First-principles data

[r2SCAN] ScTa2Mo2Co10Zn5 (#139): volume per atom = 12.8 Å³ per atom
[r2SCAN] YNbF6 (Cmmm): formation enthalpy = -3.70 eV atom⁻¹
[HSE06] Rb3Fe2GaO6 (#17): calculated energy gap = 4.46 eV
[PBEsol] Nb2V10Au3Hg (Pmmm), (201) surface: surface energy per unit area = 2.30 J/m²
[r2SCAN] YNiB (P213), no spin: crystal density = 6.06 g/cm^3, cohesion energy = 5.47 eV atom⁻¹, electronic density of states at the Fermi level N(E_F) = 0.324 per eV per atom
[r2SCAN] Li2SiO3 (dilithium metasilicate) (#36): formation enthalpy = -2.73 eV atom⁻¹ [measured: formation enthalpy = -1648.1 kJ/mol (298 K)]
[r2SCAN] SrMn2Ge (#63): largest atom-resolved magnetic moment = 4.13 μ_B, magnetic polarization J = 0.00 T, modulus of the electron spin polarization P(E_F) = 0.00 %, E(lowest non-FM order) − E(FM) = -213 meV per magnetic atom
[HSE06] K2CaZr(C2O4)4·8H2O (#82): calculated smallest direct gap = 4.92 eV
[HSE06] Y8MnFe4Sc3O24 (Cc): largest atom-resolved magnetic moment = 4.02 μ_B, magnetic polarization J = 0.00 T, E(lowest non-FM order) − E(FM) = -105 meV per magnetic atom
[r2SCAN+rVV10] ScP3N6 (#29), non-spin-polarized: crystal density = 3.17 g/cm^3, cohesion energy = 5.35 eV atom⁻¹
[r2SCAN] Li2Mn2GeO5(110) (#36): surface energy per unit area = 0.85 J/m²
[r2SCAN+rVV10] AsTeCl (Pnma): formation enthalpy = -0.39 eV atom⁻¹
[r2SCAN+rVV10] YCu3Sb3 (P4/nmm): crystal density = 7.52 g/cm^3, decomposition energy (negative if stable) = 140 meV per atom, cohesion energy = 3.86 eV atom⁻¹, electronic density of states at the Fermi level N(E_F) = 0.30 per eV per atom
[r2SCAN+rVV10] CuNi4Se5 (R3m): largest atom-resolved magnetic moment = 1.09 μ_B, magnetic polarization J = 0.01 T, modulus of the electron spin polarization P(E_F) = 6 %
[r2SCAN+rVV10] NiCoSnS4 (#62): volume per atom = 16.2 Å³ per atom
[r2SCAN] Ba4Mn2TiSnO11 (#131): formation enthalpy = -2.72 eV atom⁻¹
[r2SCAN+U] Mn2IF3 (Pc): crystal density = 4.05 g/cm^3
[r2SCAN+rVV10] Tl2CdSe2(010) (#72): ionisation energy = 5.13 eV
[r2SCAN+U] LaV3O6 (#63): largest atom-resolved magnetic moment = 1.47 μ_B, magnetic polarization J = 0.00 T, E(lowest non-FM order) − E(FM) = -74 meV per magnetic atom
[r2SCAN+U] CuFeSc2O6 (Ibca): formation enthalpy = -2.52 eV atom⁻¹
[r2SCAN] LaHfCoSi (#11): formation enthalpy = -0.57 eV atom⁻¹
[r2SCAN] Li3Pt6Al (#65): energy released on N2 uptake = 1.68 eV per molecule, first-step N2 uptake by mass = 1.1 %
[r2SCAN] Y2O3 (yttrium sesquioxide) (#132): crystal density = 4.70 g/cm^3, cohesion energy = 6.86 eV atom⁻¹ [measured: Y2O3 (Ia-3): density = 5.045 g/cm³ (single crystal, 295 K); Y2O3 (cubic, Ia-3): cohesive energy = 7.27 eV per atom (atomization enthalpy at 298 K, thermochemical cycle)]
[r2SCAN] Mg2Cr5C3 (#11): formation enthalpy = 0.06 eV atom⁻¹
[r2SCAN+rVV10] SrMn2P2 (#164): largest atom-resolved magnetic moment = 3.86 μ_B, magnetic polarization J = 0.00 T, E(lowest non-FM order) − E(FM) = -383.6 meV per magnetic atom
[r2SCAN] K2NaCr3H12 (#15): spin-spiral energy gain over the lowest collinear state = 6.0 meV per magnetic atom
[r2SCAN] CuSc3O5 (P63/mmc): crystal density = 4.06 g/cm^3, decomposition energy (negative if stable) = 97 meV per atom, cohesion energy = 6.56 eV atom⁻¹
[r2SCAN+rVV10] BiRu2O5 (#34): calculated energy gap = 0.12 eV
[r2SCAN+rVV10] W3RhP2 (#119): crystal density = 13.63 g/cm^3, decomposition energy (negative if stable) = 44 meV per atom, cohesion energy = 6.74 eV atom⁻¹, electronic density of states at the Fermi level N(E_F) = 0.39 per eV per atom
[PBEsol] Ni6PtGa(113) (#123): surface energy per unit area = 2.08 J/m²
[r2SCAN+rVV10] LuAg3Br6 (#148): magnetic moment per atom = 0.00 μB/atom
[r2SCAN] TiMnAs (#62): volume per atom = 14.6 Å³ per atom